Computed values

DFT-r2SCAN gives La3Pt4Cu2 in C2/m, No. 12 a free-carrier plasma frequency of 3.09 eV, a root mean square (RMS) electron velocity on the Fermi surface of 4.38 ×10⁵ m/s, a ρλ of 23.7 ×10⁻¹⁶ Ω m², a lowest plasma frequency ωp of 2.29 eV, a Drude plasma energy (maximum over directions) of 3.50 eV and a product of bulk resistivity and mean free path (ρ0λ) along the optimal axis of 19.3 ×10⁻¹⁶ Ω m².